Simulation summary

When a Sb atom (in a molecule with no bond to the surface; bonded to 3 O) of intact adsorbed Sb(OEt)3 on α-cristobalite SiO2(101) surface with 4.9 single silanol groups per nm² (0.61 nm⁻² coverage) is calculated with r²SCAN ΔSCF on r²SCAN+rVV10 geometries (remark: its lab check passed, but had no case like this; its calibration, in a metal, may not carry over; less sure, as electrons probably drifted into a level that the hole pulls down), the Sb 3d5/2 BE (vs. E_vac of the adsorbate-free surface, one-point calibration to experiment) is 535.92 eV.